Crystal & System & Theory & Remark & Result \\
\hline
hydrogen-covered germanium (001) 2×1 surface & reaction GeH4(g) + H* → GeH3* + H2(g) (exchange with a surface group; the molecule's Ge atom gives one of its own H atoms to the leaving group, and takes the surface's) at a surface Sn atom next to Ge, A = 2.56 nm² per surface cell & r2SCAN+rVV10 & not checked against measurements & adsorption energy before reaction (negative if bound) -0.21 eV; reaction energy (from the separated reactants to the separated products, at the best site found) -0.53 eV \\
clean InAs(111)B-2×2 & reaction Zn(CH3)2(g) → ZnCH3* + CH3* (dissociative adsorption) at two atoms of one trimer (bare As and bare As), 1.92 nm² cell & r2SCAN+rVV10 & not checked against measurements & adsorption energy before reaction (negative if bound) -0.53 eV \\
β-Si$_3$N$_4$(0001) with surface group densities of 6.0 nm⁻² for OH and 6.0 nm⁻² for NH & etch step (*N)2SiF2 + HCl(g) → (*N)SiClF2 + *NH (HCl breaking the Si-N back bond; once the site has reacted with 1 HF; the site also has a dative bond to *NH2), simulation cell of 1.50 nm² & RPBE//r2SCAN+rVV10 & not checked against measurements; a proton is already shared or passed in the adsorbed state; other bonds change too; the surface is metastable, as it has a lower form & adsorption energy before reaction (negative if bound) -0.02 eV \\
LiF surface with (100) orientation & ligand transfer F* + In(CH3)3 → CH3* + InF(CH3)2, which hands CH3 to a top Li atom (originally bonded to 5 F), surface area of 1.18 nm² per cell & HSE06-D3(BJ)//r2SCAN+rVV10 & not checked against measurements & adsorption energy before reaction (negative if bound) -0.98 eV \\
H-covered Ge(111) & reaction GaCl3(g) + H* → GaCl2* + HCl(g) (exchange with a surface group; the two bonds swap partners) at a surface Ge atom, A = 1.25 nm² per surface cell & r2SCAN+rVV10 & not checked against measurements & adsorption energy before reaction (negative if bound) -0.68 eV; reaction energy (from the separated reactants to the separated products) 0.05 eV; reaction energy (from the separated reactants to the adsorbed products, before desorption) -0.32 eV; desorption energy of the gaseous product 0.37 eV \\
α-cristobalite SiO$_2$(101) with 4.9 NH$_2$ per 100 Å² & etch step (*O)3Si(OH) + H2O(g) → (*O)2Si(OH)2 + *OH (H2O breaking the Si-O back bond, with a neighbouring group of the surface as the proton's relay), simulation cell of 1.63 nm² & HSE06-D3(BJ)//r2SCAN+rVV10 with a ωB97M-V cluster correction & not checked against measurements; the surface is metastable, as it has a lower form & adsorption energy before reaction (negative if bound) -0.52 eV; reaction energy (from the separated reactants to the product) 0.03 eV \\
clean GaN(10$\bar{1}$0) surface & reaction N2H4(g) → NH2* + NH2* (dissociative adsorption; NH2 goes to the Ga atom and NH2 to the N atom) at two bonded surface atoms (bare Ga and bare N), A = 1.32 nm² per surface cell & r2SCAN+rVV10 & not checked against measurements & adsorption energy before reaction (negative if bound) -2.18 eV; reaction energy (from the separated reactants to the product) -2.03 eV \\
otherwise clean InSb(110) & reaction AsH3(g) + Cl* → AsH2* + HCl(g) (exchange with a surface group; the molecule's H atom bonds to the surface group's Cl atom, and the rest of the molecule stays on the surface) at a surface In atom, a neighbouring Sb bears H, 1.80 nm² cell & ωB97M-V//r2SCAN+rVV10 & not checked against measurements & adsorption energy before reaction (negative if bound) -0.72 eV; reaction energy (from the separated reactants to the separated products) 0.53 eV; reaction energy (from the separated reactants to the adsorbed products, before desorption) 0.32 eV; desorption energy of the gaseous product 0.21 eV \\
diamond(100)(2×1) with each dimer atom capped by one H & etch step (*C)2(*CH)CH + H(g) → (*C)2CH2 + *CH• (H• breaking the C-C dimer bond), surface area of 1.01 nm² per cell & rev-vdW-DF2//r2SCAN+rVV10 & not checked against measurements & adsorption energy before reaction (negative if bound) -0.10 eV; reaction energy (from the separated reactants to the product) -0.72 eV \\
bare monoclinic-phase HfO$_2$($\bar{1}$11) & reaction MgCp2 → Mg(C5H5)* + C5H5* (dissociative adsorption), in-plane supercell area of 1.31 nm² & HSE06-D3(BJ)//r2SCAN+rVV10 & not checked against measurements & adsorption energy before reaction (negative if bound) -1.14 eV; reaction energy (from the separated reactants to the product) -2.27 eV; reaction energy (from the separated reactants to the product, at the best site found) -2.53 eV \\
CuCl surface with (110) orientation & ligand transfer Cl* + Hhfac → hfac* + HCl, which hands hfac to a top Cu atom (originally bonded to 3 Cl), surface area of 1.60 nm² per cell & r2SCAN+rVV10 & not checked against measurements; the whole slab distorted, so it may not be the real surface & adsorption energy before reaction (negative if bound) -0.78 eV; reaction energy (from the separated reactants to the separated products, in the surface's lowest form found) 0.42 eV \\
hydroxylated α-Al2O3(0001), with 15.3 bridging OH per nm² & reaction O-BCl2* + H2O → O-BCl(OH)* + HCl (co-reactant's ligand exchange; following O-H* + BCl3 → O-BCl2* + HCl; the grafted B is bonded to one O of the surface), 1.37 nm² cell & r2SCAN+rVV10 & not checked against measurements & adsorption energy before reaction (negative if bound) -0.72 eV; reaction energy (from the separated reactants to the separated products) -0.65 eV; reaction energy (from the separated reactants to the separated products, at the best site found) -0.74 eV; reaction energy (from the separated reactants to the adsorbed products, before desorption) -1.13 eV; desorption energy of the gaseous product 0.48 eV \\
Si(100)-(2×1), with one OH and one H on each dimer, and every OH on the same side of the row & reaction O-H* + Zr(NMe2)4 → O-Zr(NMe2)3* + HNMe2 (first ligand exchange), 1.18 nm² cell & rev-vdW-DF2//r2SCAN+rVV10 & not checked against measurements & adsorption energy before reaction (negative if bound) -1.26 eV \\
clean AlAs(001)-c(4×4)β & reaction Al(CH3)3(g) → Al(CH3)2* + CH3* (dissociative adsorption) at the two atoms of one dimer (bare As and bare As), centrally placed dimer of its block, 1.28 nm² slab cell & RPBE//r2SCAN+rVV10 & not checked against measurements & adsorption energy before reaction (negative if bound) 0.16 eV; reaction energy (from the separated reactants to the product) 0.03 eV \\
unmodified (001) face of monoclinic-phase WO$_3$ & etch step SF4(g) → F (on 1 W) + SF3 (on 1 O) (SF4 breaking its S-F bond), surface area of 1.08 nm² per cell & RPBE//r2SCAN+rVV10 & not checked against measurements & adsorption energy before reaction (negative if bound) 0.16 eV; reaction energy (from the separated reactants to the product) 0.78 eV \\
fluorinated β-Ga$_2$O$_3$(010) (2.9 nm⁻² terminal F, 8.7 nm⁻² bridging F) & etch step *GaF2 + HCl(g) → *GaF2-Cl + H (on 1 O) (HCl splitting its H-Cl bond), at a site with one Ga that starts bonded to F at 1.75, F at 1.99, O at 1.87, O at 1.87 and O at 2.05 Å, 1.37 nm² cell & HSE06-D3(BJ)//r2SCAN+rVV10 & not checked against measurements; the surface is metastable, as it has a lower form & adsorption energy before reaction (negative if bound) -0.62 eV; reaction energy (from the separated reactants to the product) -0.64 eV \\
amorphous Ta2O5 with 4.7 OH per nm² & reaction O-TaCl4* + H2O → O-TaCl3(OH)* + HCl (co-reactant's ligand exchange; following O-H* + TaCl5 → O-TaCl4* + HCl; the grafted Ta is bonded to one O of the surface; one surface proton has also moved), 1.27 nm² cell & r2SCAN+rVV10 & not checked against measurements; one patch of a glass that a learned potential made; the reference surface relaxed to a lower form & adsorption energy before reaction (negative if bound) -0.99 eV; reaction energy (from the separated reactants to the separated products) 0.30 eV; reaction energy (from the separated reactants to the separated products, at the best site found) -0.03 eV; reaction energy (from the separated reactants to the adsorbed products, before desorption) -0.17 eV; desorption energy of the gaseous product 0.46 eV \\
monolayer WSe2 & etch step ClF3(g) → ClF2 (near the surface, with no covalent bond to it) + F (on 1 Se), where the ClF2 is held as an anion (ClF3 breaking its Cl-F bond), simulation cell of 1.51 nm² & rev-vdW-DF2//r2SCAN+rVV10 & not checked against measurements & adsorption energy before reaction (negative if bound) -0.51 eV; reaction energy (from the separated reactants to the product) -0.73 eV \\
HfF$_4$ surface with (100) orientation & ligand transfer F* + AlCl(CH3)2 → Cl* + AlF(CH3)2, which hands Cl to a top Hf atom (originally bonded to 6 F; already with 1 Cl in place of as many F), surface area of 1.52 nm² per cell & rev-vdW-DF2//r2SCAN+rVV10 & not checked against measurements & adsorption energy before reaction (negative if bound) -1.50 eV; reaction energy (from the separated reactants to the separated products) 0.37 eV; reaction energy (from the separated reactants to the adsorbed products, before desorption) -1.03 eV; desorption energy of the gaseous product 1.40 eV \\
clean InN(11$\bar{2}$0) surface & reaction Mg(C5H5)2(g) → MgC5H5* + C5H5* (dissociative adsorption; MgC5H5 goes to the N atom and C5H5 to the In atom) at two top atoms that face each other across a trough (bare In and bare N), A = 1.40 nm² per surface cell & r2SCAN+rVV10 & not checked against measurements & adsorption energy before reaction (negative if bound) -2.08 eV; reaction energy (from the separated reactants to the product) -0.84 eV \\
Si0.5Ge0.5(100)-(2×1), with one Cl on each dimer atom & etch step (*Ge)(*Si)SiCl2 + Cl(g) → (*Ge)SiCl3 + *Si• (Cl• breaking the Si-Si back bond; once the site has reacted with 1 Cl2), 1.22 nm² cell & HSE06-D3(BJ)//r2SCAN+rVV10 with a ωB97M-V cluster correction & not checked against measurements; includes the strain of a crowded layer; one random arrangement of the alloy; without the halogen atom's spin-orbit coupling & adsorption energy before reaction (negative if bound) -0.24 eV \\
hydroxylated (001) surface of anatase TiO$_2$, bearing 4.7 terminal OH groups per square nanometre & reaction O-Ti(OMe)3* + H2O → O-Ti(OH)(OMe)2* + MeOH (co-reactant's ligand exchange; following O-H* + Ti(OMe)4 → O-Ti(OMe)3* + MeOH; the grafted Ti is bonded to one O and one OH of the surface), A = 1.28 nm² per surface cell & HSE06-D3(BJ)//r2SCAN+rVV10 & not checked against measurements & adsorption energy before reaction (negative if bound) -0.71 eV; reaction energy (from the separated reactants to the separated products) 0.53 eV; reaction energy (from the separated reactants to the separated products, at the best site found) 0.14 eV; reaction energy (from the separated reactants to the adsorbed products, before desorption) 0.08 eV; desorption energy of the gaseous product 0.45 eV \\
otherwise H-passivated 3C-SiC(001)-2×1 & reaction SiCl3CH3(g) → SiCl2CH3* + Cl* (dissociative adsorption) at the two atoms of one dimer (bare Si and bare Si), A = 1.52 nm² per surface cell & RPBE//r2SCAN+rVV10 & not checked against measurements & adsorption energy before reaction (negative if bound) 0.32 eV; reaction energy (from the separated reactants to the product) -1.36 eV \\
amorphous Si$_2$N$_2$O terminated with 1.7 NH$_2$, 3.4 OH and 3.4 NH groups per nm² & etch step (*N)(*O)2Si(OH) + H2O(g) → (*O)2Si(OH)2 + *NH (H2O breaking the Si-N back bond), scission of the 1.71 Å bond at the Si with starting bonds Si-O 1.62, 1.63, 1.63 Å and Si-N 1.71 Å, in-plane cell area 1.18 nm² & RPBE//r2SCAN+rVV10 & not checked against measurements; one patch of a glass that a learned potential made; one site of one small amorphous model; the surface is metastable, as it has a lower form & adsorption energy before reaction (negative if bound) -0.43 eV; reaction energy (from the separated reactants to the product, at the best site found) 0.44 eV \\
hydroxylated rutile SnO2(110), with 4.7 terminal OH and 4.7 bridging OH per nm² & reaction O-H* + Sn(tBu)(NMe2)3 → O-Sn(tBu)(NMe2)2* + HNMe2 (first ligand exchange), 1.29 nm² cell & rev-vdW-DF2//r2SCAN+rVV10 & not checked against measurements; sensitive to the slab's thickness & adsorption energy before reaction (negative if bound) -0.97 eV; reaction energy (from the separated reactants to the separated products) -0.78 eV; reaction energy (from the separated reactants to the separated products, at the best site found) -1.12 eV; reaction energy (from the separated reactants to the adsorbed products, before desorption) -1.54 eV; desorption energy of the gaseous product 0.76 eV \\
clean AlN(10$\bar{1}$0) surface & reaction GeH4(g) → GeH3* + H* (dissociative adsorption; GeH3 goes to the N atom and H to the Al atom) at two bonded surface atoms (bare Al and bare N), A = 1.23 nm² per surface cell & ωB97M-V//r2SCAN+rVV10 & not checked against measurements & adsorption energy before reaction (negative if bound) -0.57 eV; reaction energy (from the separated reactants to the product) -2.07 eV; reaction energy (from the separated reactants to the product, at the best site found) -2.29 eV \\